DD-r²SCAN predicts that a Si_Hf center in HfZrO4 (Pc, No. 7) (total magnetization (μB): 1 for q = -1, 0 for q = -2) (remark: a lower electronic state was found; such values missed their lab check) has a reorganisation energy λ for q = -1, starting at the q = -2 equilibrium geometry of 1.40 eV, a SHR in charge state -1, from the geometry of charge state -2 of 31, an accepting-mode phonon energy ħΩ for charge state -1, along the -1/-2 configuration coordinate of 40 meV, a reorganisation energy λ for q = -2, starting at the q = -1 equilibrium geometry of 1.06 eV, a SHR in charge state -2, from the geometry of charge state -1 of 25 and an accepting-mode phonon energy ħΩ for charge state -2, along the -1/-2 configuration coordinate of 36 meV.
PBEsol ΔSCF on r²SCAN geometries gives an added O atom (bonded to 3 W at 1.99 to 2.13 Å; 1.2 Å outside the electrode's outer plane) at interstitial O (1.2 Å outside the electrode's outer plane) in a stack of amorphous SiO2 capacitor with W(110) electrodes and 1.8 excess O atoms per nm² (remark: atoms' shifts narrowly missed their lab check; one small model of the interface; the stack has a lower, rebuilt form; the oxide's binding energies are probably too high) a Fermi-level-referenced O 1s binding energy (calibrated with one measured line) of 530.71 eV.
DFT (r2SCAN) gives a Ga atom (neighbours O at 1.81, 1.83, 1.86 and 1.94 Å; nearest metal Zn at 3.17 Å; 5.26 Å from the defect) at an O vacancy holding one H (charge 0; as H on metal; the missing O was bonded to 1 Ga and 3 Zn; nearest metals Zn at 1.8 Å, Zn at 2.0 Å, Ga at 2.2 Å, Zn at 2.5 Å and Zn at 3.2 Å) in amorphous indium gallium zinc oxide with an atomic ratio of In:Ga:Zn = 1:3:6 (remark: a learned potential made the glass; this form is never the stable one in HSE06) a s-projected atomic spin population (PAW sphere) of 0.008 electrons, a np↑ − np↓ within the atomic PAW sphere of 0.010 electrons and an on-site d spin population (PAW sphere) of 0.002 electrons.
DFT (r2SCAN) gives V_Ga near the Al2SiO5/GaN(0001) interface (depth 3.5 Å in the GaN, Ga-polar (0001) face against Al2SiO5, interface 1) (remark: one site in one model; the defect moves or rebonds away from this site; includes a wider rearrangement of the stack; the same calculation in HSE06 missed its lab check) a +3/+2 trap level above the GaN valence band edge of 0.94 eV, a +2/-1 trap level above the GaN valence band edge of 1.34 eV and a +2/-2 trap level above the GaN valence band edge of 1.36 eV.
DFT (PBEsol) gives In4 cluster adsorbed on clean GaAs(110) (unreacted with the surface) (remark: the same calculation in r2SCAN+rVV10 missed its lab check; the flat form isn't level) an energy change on going from the flat-lying to the heaped or upright form of 0.96 eV.
r²SCAN+rVV10 gives an m-ZrO2 (101) slab in vacuum (P21/c, 8 cation layers) (42 Å² surface cell, 2 H2O added to each of the top and bottom faces) (remark: not checked against measurements) a percent change in the distance between cation planes 1 and 2 with respect to the bulk (counting inward from each surface and averaging the two) of -5.6 %, a percent change in the distance between cation planes 2 and 3 with respect to the bulk (counting inward from each surface and averaging the two) of 3.7 %, a percent change in the distance between cation planes 3 and 4 with respect to the bulk (counting inward from each surface and averaging the two) of -0.9 % and a percent change in the distance between cation planes 4 and 5 with respect to the bulk (counting inward from each surface and averaging the two) of 2.4 %.
TASK on r²SCAN geometries gives F_O-doped rutile-type GeO2 (P42/mnm) at 3.12% O-site occupancy (2.2×10^21 cm^-3) (periodic dopants in the neutral charge state, lattice vectors of the r2SCAN-relaxed undoped host, spin-orbit effects omitted) (remark: the same calculation in HSE06 missed its lab check) a calculated Eg(charged) − Eg(neutral) for the undoped host with as many extra electrons in jellium of -0.020 eV, an optical band gap widening (undoped host, same electron concentration, jellium background) of 1.791 eV, an electron effective mass from the plasma frequency (undoped host in jellium, same n) of 0.559 m₀ and an unscreened ħω_p (undoped host, same electron count, jellium background) of 2.35 eV.
PBEsol ΔSCF on r²SCAN geometries predicts that a nearest-neighbor S_Ge–P_Ge pair in α-Ge (at the measured lattice, charge +1, atom: S with 3 Ge at 2.37 Å, part of the defect) (remark: such values missed their lab check, which had only other elements; one k-point can split like atoms by about 0.3 eV; less sure, as charge may have moved towards the hole) has a S 2p BE shift referenced to the sulfur-on-germanium defect with charge 0 of 0.19 eV.